First-principles data

At the PET-OMAD-S (machine-learned potential) level, Sr2SO (space group P4/mmm) (remark: doubtful: the cell and its end members may not have kept one structure) shows an energy of mixing ΔE_mix (reference states: SrO and SrS, both in space group Fm-3m) of 241.9 meV/atom. According to PET-OMAD-S (machine-learned potential), Sr4S3O (space group Pm-3m) (remark: doubtful: the cell and its end members may not have kept one structure) has an energy of mixing ΔE_mix (reference states: SrO and SrS, both in space group Fm-3m) of 156.3 meV/atom.